Q: What does DFT-PBE give for CsCl-type CsBr (space group No. 221)?
A: The CBM effective mass is 0.32 mₑ.

Q: What does MS2 give for antifluorite Mg2Ge (space group Fm-3m)?
A: The average volume per atom is 21.5 A^3/atom.

Q: What does DFT-PBE give for h-ScN (space group P63/mmc)?
A: The CBM effective mass is 0.35 mₑ.

Q: What does DFT-PBE give for ZrNbCN (space group P4mm) (4 + 4 superlattice)?
A: The density of electronic states g(E) within roughly 0.4 eV on either side of the Fermi level is 0.382 states/eV per atom.

Q: What does PBE+D3(BJ) give for WSeS (space group No. 187) ((4,4) superlattice)?
A: The CBM effective mass is 0.56 mₑ.

Task: estimate the DFT-PBEsol result for HfCd2 (space group Fd-3m).
Answer: ΔE_f 0.08 eV per atom

Q: What does HSEsol give for a 2D sheet of SnS2 (bilayer, parallel stacking, S over S)?
A: The calculated bandgap energy is 2.24 eV.

Q: What does DFT-PBE give for Cu4CoNiSn2 (space group No. 12) ((2,2) superlattice)?
A: The density of electronic states g(E) within roughly 0.4 eV on either side of the Fermi level is 0.601 states/eV per atom and the spin polarisation in the vicinity of the Fermi level is -5.56 %.